[DFT-PBEsol] SmRh2Ge2 [I4/mmm], (100) surface, 8.2 Å film: WF = 4.06 eV
[HSEsol] WNiSi, (001) film, about 10 Å thick (on the ordered crystal's own axes), with Mo for the outermost W: WF = 4.49 eV
[MS-PBEl] Sc3Ru2Ir, (10-10)-cut slab, around 8 Å thick, {211} surface in the parent cubic setting: WF = 3.59 eV
[DFT-r2SCAN] (1 0 0) ScPtCu surface [I4mm], 5.0-Å-thick slab: WF = 3.79 eV
[DFT-PBEsol] (1 0 0) Al3AsSb2 surface [I-4m2], 6.4-Å-thick slab (remark: doubtful): WF = 4.85 eV
[DFT-PBEsol] Hf5Se6Te4, sheet: WF = 4.91 eV
[DFT-HSE06] (0 1 0) CaAgGe2 surface [P2_1/m], 6.4-Å-thick slab (remark: doubtful): WF = 3.56 eV
[OFR2] (1 0 0) YNi2Sb2 surface [P4/nmm], 8.7-Å-thick slab: WF = 4.15 eV
[DFT (LDA)] (1 1 0) CrRu2Zn surface [P4/mmm], 8.1-Å-thick slab: WF = 5.14 eV
[rVV10] Y3C2, (11-20)-cut slab, ~7 Å thick: WF = 2.86 eV
[BLYP] Mg2ZnO3, (001)-cut slab, roughly 13 Å in thickness, a {100} face of the cubic parent, outermost zinc substituted with mercury (remark: doubtful): WF = 2.30 eV
[HISS] (1 1 0) Sc2ZrZn surface [P4/mmm], 4.5-Å-thick slab: WF = 3.39 eV
[optPBE-vdW] PtSe2, Cl on the Se site in a sheet, 7.14% Cl-doped (remark: doubtful): WF = 4.76 eV
[DFT-PBEsol] (10-10) Sr2Pt3Zn6 surface [P-62m], 20.0-Å-thick slab: WF = 3.41 eV
[vdW-DF-C09] Zr5TiC6 [C2/m], (100) surface, 20.8 Å film (remark: doubtful): WF = 3.92 eV
[DFT-r2SCAN] (11-20) CoNiCu6 surface [R3m], 3.7-Å-thick slab: WF = 4.36 eV
[r²SCAN+SOC] (11-20) SrCu surface [R-3m], 8.5-Å-thick slab: WF = 2.79 eV
[DFT-PBEsol] (11-20) CaYCu2Ge2 surface [P-3m1], 8.4-Å-thick slab: WF = 3.89 eV
[DFT-PBEsol] (0 1 0) Ba6NO3F2 surface [C2/m], 17.6-Å-thick slab: WF = 2.07 eV
[DFT-r2SCAN] (11-20) HfTiN surface [P3m1], 12.4-Å-thick slab: WF = 3.14 eV
[DFT-r2SCAN] ScCo6Ge6 [P6/mmm], (10-11) surface, 3.8 Å film: WF = 4.65 eV
[r²SCAN+SOC] (0 1 0) Mo6Ag surface [Fmmm], 10.9-Å-thick slab: WF = 4.54 eV
[DFT-r2SCAN] Ba2Pt, (11-20)-cut slab, thickness ≈ 9 Å, Co substituted for the outermost Pt: WF = 2.08 eV
[DFT-r2SCAN] (1 0 0) BaIr2As2 surface [I4/mmm], 4.0-Å-thick slab: WF = 4.43 eV
[vdW-DF-cx] Ir2Pt, (010)-cut slab, thickness ≈ 12 Å, Co substituted for the outermost Ir: WF = 5.29 eV
[DFT-r2SCAN] (1 1 0) Y2NiZn surface [Fm-3m], 4.8-Å-thick slab: WF = 3.19 eV
[DFT-PBEsol] (1 1 0) Ta3MoN4 surface [P2/m], 10.0-Å-thick slab: WF = 4.38 eV
[DFT-r2SCAN] Ta3WRu2, (101)-cut slab, roughly 9 Å in thickness, a {310} face of the cubic parent, outermost ruthenium substituted with copper: WF = 4.55 eV
[DFT-PBEsol] MnPt3O8, Sb on the Pt site in a sheet, 1/9 substitution: WF = 5.92 eV
[DFT-HSE06] Sc3RuPt2, (10-10) film, about 12 Å thick ({211} on the underlying cubic axes), with Ir for the outermost Pt: WF = 3.52 eV
[DFT-r2SCAN] (1 0 1) Pd2AgCu3 surface [P4/mmm], 5.7-Å-thick slab: WF = 4.51 eV
[DFT (LDA)] ZnIn2GeN4 [I-42m], (100) surface, 11.9 Å film: WF = 5.96 eV